1. Cs3RbAu2Bi2 intermetallic in Pm: HSE calculated minimum direct band gap 1.245 eV
2. vanadium tungsten carbide V2W2C3 in Imm2: r²SCAN density of states within about 0.2 eV of the Fermi energy 0.529 states/eV per atom
3. zirconium hafnium nitride Zr2HfN3 in Immm, lattice fixed to that of Zr2NbN3: HISS calculated band gap 0.00 eV
4. AgRbH2I4 in I222: GGA-PBEsol bulk modulus 11 GPa
5. Al3GaAs3Sb in R3m: r2SCAN+D3(BJ) atomic volume 24.1 A^3/atom
6. barium calcium niobium sulfide Ba2CaNbS6 in C2/m: GGA-PBEsol bulk modulus 54 GPa
7. lutetium yttrium ruthenium silicide LuYRu2Si2 in P4mm: GGA-PBEsol in-plane ρλ product 15.95 10⁻¹⁶ Ω m², ρ0 × λ (∥ c) 16.69 10⁻¹⁶ Ω m², νH 0.272, polycrystalline P-wave velocity 5.079 km/s, vt (polycrystal) 2.842 km/s, Debye temperature derived from elastic moduli 357.3 K
8. LiZn2AlO4 in I-42m: DD-RSH-CAM calculated minimum direct band gap 6.433 eV
9. strontium lead oxide Sr4PbO5 in I4: r²SCAN heat of formation -2.62 eV per atom
10. mercury thallium lead bromide HgTl2PbBr4 in C2/m, (010) biaxial strain, ε = -1.5%: GGA-PBEsol atomic volume 32.0 A^3/atom
11. potassium strontium iodide K2SrI4 in C2/m: GGA-PBEsol Debye temperature derived from elastic moduli 96.88 K
12. Ca5OSe4 in I-4m2: HSE crystal density 2.958 g/cc, avg. NN distance rNN 2.689 angstrom, a-axis length 4.600 angstrom, average distance from the Ca site to its first coordination shell 2.716 angstrom